First-principles data

When Al3GaP2Sb2 (Amm2) (uniaxially strained by -2% along [001]) is calculated with r2SCAN, the atomic volume is 24 Å³/atom.

We ran PBEsol on HgCd3Te4 (Pc) and found that its atomic volume is 34 Å³/atom.